GGA-PBEsol gives the (231) surface of Ta4W in I4/m a work function φ of 4.3 eV.